A surface O atom (bonded to 3 Hf, and to Hf of the adsorbate; 1.2 Å below the adsorbate-free surface's top heavy atom) beside intact adsorbed HfCl4 on hydroxylated monoclinic HfO2(-111), with 2.3 terminal OH, 2.3 bridging OH and 2.3 H2O per nm² (coverage 0.76 per nm²) was studied in HSE06 ΔSCF on r2SCAN+rVV10 geometries (remark: its lab check passed, but had no case like this; a bond of the surface opens), where its core-level O 1s binding energy (from the vacuum level of the adsorbate-free surface, calibrated to one measured line) equals 535.33 eV and its core-level O 1s binding-energy shift (relative to the substrate's own line) equals 0.61 eV.
Si-terminated PtSi(011) with N at the transition state for inward diffusion (b < a < c setting, 1.3 N/nm², between the best surface site and the best site within 2.37 Å of the surface) was studied in rev-vdW-DF2 (remark: the saddle leads to a state with a displaced host atom), where its vibrational frequency of N in the fixed host (lower of two modes across the path) equals 318 cm⁻¹ and its vibrational frequency of N in the fixed host (higher of two modes across the path) equals 805 cm⁻¹.
Within r2SCAN meta-GGA, a Zn atom (bonded to 4 O; 2.56 Å from the defect) at an O vacancy holding one H (charge -1; as H on metal; the missing O was bonded to 2 In and 2 Zn; nearest metals In at 1.9 Å, Zn at 2.1 Å, Zn at 2.1 Å, In at 2.2 Å and Zn at 3.5 Å) in amorphous In-Zn oxide (In:Zn = 1:2) (remark: such values missed their lab check; a learned potential made the glass; it may ionize in a larger cell; metals trap two of the electrons, and in HSE06 such forms are almost never as stable as charge +1) is found to have a quadrupole coupling C_Q of ⁶⁷Zn of -17.7 MHz and a field-gradient asymmetry η of 0.38.
Within ωB97M-V/SMD//B3LYP-D4, H$_{3}$PO$_{4}$-induced rupture of the Si-O linkage in the Si(CH$_{2}$CH$_{2}$CF$_{3}$)(OH)$_{2}$-OSiH$_{3}$ cluster (a model of a low-k film or a silane monolayer) in aqueous solution (extra explicit waters: 3, etchant: 1 M, mechanism: associative) (remark: this method missed its lab check) is found to have a Gibbs energy of the reactant complex relative to the separated reactants (25 °C) of 19.0 kJ/mol, a Gibbs energy of the first transition state relative to the separated reactants (Si-O forms and 2 H transfers, 25 °C) of 78.0 kJ/mol, a Gibbs energy of the intermediate relative to the separated reactants (adduct, 25 °C) of 66.0 kJ/mol and a Gibbs energy of the product complex relative to the separated reactants (25 °C) of 26.1 kJ/mol.